First-principles data

CaYPt₂ (space group Fm3̄m, cubic), point defect Ir_{Pt}, on 1 of 16 sublattice sites
functional: PBEsol
electronic density of states near the Fermi level (within about 0.4 eV): 0.409 states/eV per atom

TiMo₂SiC₄ (space group P3m1, trigonal), point defect V_{C}× (next to 1 Mo and 3 Ti), 32-atom supercell
functional: r²SCAN+D3(BJ)-ATM
remark: doubtful: the cell, or its vacuum, may be too small for this result
electronic density of states near the Fermi level (within about 0.4 eV): 0.260 states/eV per atom

MoMnCo₂ (space group P4/mmm, tetragonal)
functional: PBEsol
electronic density of states near the Fermi level (within about 0.4 eV): 0.883 states/eV per atom
spin polarisation near the Fermi level: 0.78 %
largest local magnetic moment (spin contribution): 1.361 μB

BaSrPdAl (space group R3m), neutral Al-on-Pd antisite, 28-atom cell
functional: optB88-vdW
electronic density of states near the Fermi level (within about 0.4 eV): 0.902 states/eV per atom